Computed values

rev-vdW-DF2 predicts that the reaction WH2Cp2* + H* → WHCp2* + H2* on W(110) (remark: this method missed its lab check; an adsorbate's ring lies on the surface, and has nearly left its metal; the barrier may be far too high, as the path may not begin at the reactant's lowest pose) has an activation barrier from the separately adsorbed reactants of 1.85 eV.
rev-vdW-DF2 predicts that an ordered monolayer of the amine C4H11N (R-NH2 → RNH2*, R = butyl) on clean wz-ZnO(10-10) surface (packing density 3.98 molecules/nm², 2 per supercell) (remark: not checked against measurements) has a reaction energy per molecule (from the uncoated surface and the gas, negative if favourable) of -1.62 eV and a reaction energy per area (from the uncoated surface and the gas, negative if favourable) of -6.4 eV/nm².
PBE0-D3(BJ)//ωB97X-D3(BJ) predicts that the gas-phase dissociative electron attachment e⁻ + TiCl3(dmae) → TiCl3 + dmae⁻ (dmae: 2-dimethylaminoethoxo) (remark: not checked against measurements) has a thermochemical threshold energy at 0 K of 2.61 eV.
DD-r2SCAN gives boron in an interstitial position (B(i)) in diamond (carbon) (spin magnetic moments of 1 and 0 μB in charge states 0 and -1, respectively) (remark: the same atoms are lower as another defect; may be a broken-symmetry spin state; it has rearranged away from the named sites) a mass-weighted displacement ΔQ between the charge states (0/-1) of 1.08 amu^½ Å and a largest displacement of an atom between the charge states (0/-1) of 0.17 Å.
RPBE predicts that substitutional sulfur (S(Ge)) in germanium (at the measured lattice, charge 0, C3v symmetry, local vibrational mode: the only one, 2-fold degenerate) (remark: the structure may be metastable in r2SCAN; may depend on the cell's size and k-points) has a harmonic wavenumber of 298 cm-1.
r2SCAN+rVV10//rev-vdW-DF2 predicts that an adlayer of dmbd on Al/Ru-terminated RuAl(110) (1.77 nm² cell, dmbd: 2,3-dimethylbutadiene) (remark: not checked against measurements; lies above a mixture of thinner and denser layers in rev-vdW-DF2; the slab's lower magnetic state isn't used) has a mean adsorption energy per adsorbate (negative if bound) (2.8 per nm²) of -1.76 eV.
ωB97M-V/C-PCM//B3LYP-D4 gives the aqueous reaction NH2OH + H16OSi10 (SMILES O[SiH]1[SiH]2[SiH2][SiH]3[SiH2][SiH]([SiH2]2)[SiH2][SiH]1[SiH2]3) → H17NO2Si10 (SMILES NO[Si]1(O)[SiH]2[SiH2][SiH]3[SiH2][SiH]([SiH2]2)[SiH2][SiH]1[SiH2]3) + H2 (undissociated molecules at 1 mol/L in pure water, no explicit solvent) (remark: checked against only a few measurements) a Gibbs energy of reaction at 25 °C of -70.2 kJ/mol.
r2SCAN-D4/SMD//B3LYP-D4 predicts that the aqueous cleavage of the Si-N bond of Si(OSi(OH)3)(OH)2-NHSiH3 (a cluster model of nitride with silica on it) by HF2⁻ with NH4⁺ (explicit solvation by 3 extra waters, 1 molar etchant in preassociated form, associative channel) (remark: this method missed its lab check) has a Gibbs energy of the reactant complex relative to the separated reactants (25 °C) of 0.5 kJ/mol, a Gibbs energy of the first transition state relative to the separated reactants (Si-F forms, 25 °C) of 31.2 kJ/mol, a Gibbs energy of the intermediate relative to the separated reactants (adduct, 25 °C) of -14.5 kJ/mol, a Gibbs energy of the second transition state relative to the separated reactants (Si-N breaks, 25 °C) of -13.2 kJ/mol and a Gibbs energy of the product complex relative to the separated reactants (25 °C) of -51.2 kJ/mol.
rev-vdW-DF2 predicts that the reaction CH3OH* → CH3* + OH* on Mo(110) precovered with 8.9 Cl per nm² (1.12 nm² cell) (remark: this method missed its lab check on clean surfaces' barriers; the layer rearranges into a higher form than its reference, and a lower one may exist; it binds differently on the clean surface) has an energy of the transition state less that on the clean surface, both relative to the gas of 1.22 eV.
ωB97M-V/C-PCM//B3LYP-D4 gives the aqueous oxidation of the Ge-Si bond of Ge(OH)-Si at a corner of a ten-atom cage cut from silicon and capped with H, as on a (111) face, with Si elsewhere (a cluster model of SiGe) by H2O2 (explicit solvation by 3 extra H2O, etchant conc. 1 M, nonconcerted oxidation, alternate mechanism to the lowest found) (remark: this method missed its lab check; ωB97M-V's barriers for Ge and SiGe are far above those from measured etch rates) a Gibbs energy barrier at 25 °C (largest rise from the reactants or any minimum reached first) of 91.2 kJ/mol.
HSE06 on r2SCAN geometries gives an In atom (bonded to 5 O; to 6 O without the defect; 2.58 Å from the defect) at an O vacancy holding two H (charge 0; as two H on metals; the missing O was bonded to 4 In; nearest metals In at 2.2 Å, In at 2.3 Å, In at 2.4 Å, In at 2.8 Å and Zn at 3.0 Å) in amorphous indium gallium zinc oxide with an atomic ratio of In:Ga:Zn = 2:1:3 (remark: such values missed their lab check, which had only other elements; a learned potential made the glass; the sign means little, as η is near 1) a quadrupole coupling C_Q of ¹¹⁵In of -209 MHz.
HSE06 hybrid DFT gives an O atom (bonded to 1 Al at 1.81 Å, 1 Ga at 1.82 Å and 1 In at 2.24 Å; 1.9 Å from the defect's centre; 0.6 Å into the amorphous InGa3Zn2O8 from the interface) at an O vacancy (charge +2; 0.2 Å into the amorphous InGa3Zn2O8 from the interface) in a stack of bilayer of a-Al2O3 on top of a-InGa3Zn2O8 (remark: one small model of the interface; includes a wider rearrangement of the stack) an intrinsic-atomic-orbital (IAO) charge of O (ground state) of -0.83 e.